Simulation summary

Compound; Symmetry; System; Method; Remark; M_tot per cell [μB]; Largest on-site spin moment [μB]
WMo3Se6Te2; P3m1; I_Te center (site 1 of 2), 1 in 6; PBE+D3(BJ); doubtful; 0.238; 0.048
β-GaSe; P63/mmc; Cd_Ga center, 1 in 16; optB88-vdW; doubtful: the moment doesn't fit the electron count, so bands are partly filled on this k-mesh; 0.535; 0.051
MgZnO2; R-3m; v_Mg⁰ center, 28-atom cell; PBEsol; doubtful: the moment doesn't fit the electron count, so bands are partly filled on this k-mesh; 1.694; 0.135
GeSi2; P3m1; Al_Si center (next to 4 Si), 1 in 16; PBEsol; doubtful; 0.145; 0.008
W2Mo2S7Se; Cm; Sb_S center (site 4 of 7), 1 in 14; PBE+D3(BJ); doubtful: the moment doesn't fit the electron count, so bands are partly filled on this k-mesh; 0.629; 0.077
ceria (CeO2); Fm-3m; Nd_Ce center, 1 in 8; PBE; -; 2; 2.249
β-Sn3N4; -; Ga_Sn center, 1 in 12; PBEsol; doubtful; 0.099; 0.014
S; P3121; Sb substituting for S, 1 in 27; PBEsol+D3; -; 1; 0.288